## Ba2PdHO2 [Immm]
r2SCAN+rVV10 results
calculated band gap: 0.00 eV

## Cd<sub>2</sub>Cr<sub>3</sub>IrS<sub>8</sub> [C2/m, #12]
HSE results
calculated band gap: 1.15 eV

## LiThB4C4 [P4/mnc]
r²SCAN results
calculated band gap: 0.00 eV

## Cu3Sc5In2S10 [P2/m]
r2SCAN+rVV10 results
calculated band gap: 0.88 eV